r2SCAN+D3(BJ) run on Mg2CuGaSe4 (space group I-4, no. 82) finished: calculated band gap = 1.53 eV
r2SCAN+D3(BJ) run on W2S3Se (space group R3m, no. 160), -1.2% (0001) biaxial strain finished: volume = 18.3 Å³/atom
HSE06 run on Ba3ZrTi2O9 (space group Pmm2, no. 25), +3% (010) biaxial strain finished: calculated band gap = 3.61 eV
PBEsol+DMFT run on Fe2PtPd3Ir2 (space group Pmmm, no. 47) finished: largest lasting moment of a d shell in the paramagnet = 2.716 μB, largest instantaneous moment of a d shell = 2.908 μB
r2SCAN run on Mn3Co (space group P63/mmc), at 2 GPa finished: volume = 10.2 Å³/atom
r2SCAN run on LuCo2As2 (space group I4/mmm) finished: calculated band gap = 0.00 eV
BLYP run on NaMoF6 (space group Fm-3m, no. 225) finished: calculated band gap = 0.00 eV
r2SCAN+rVV10 run on Ge2Bi2S5 (space group P-3m1, no. 164), +1.2% (0001) biaxial strain finished: calculated band gap = 0.58 eV